Calculated properties

transition-state theory on PBEsol run on isolated H adatom on single-layer hexagonal BN (remark: the same calculation in r2SCAN+rVV10 missed its lab check on barriers; the prefactor is assumed, and may be tenfold off) finished: site-to-site jump frequency per path along the easiest direction at 25 °C = 3.5e+10 s⁻¹, site-to-site jump frequency per path along the easiest direction at 100 °C = 1.2e+11 s⁻¹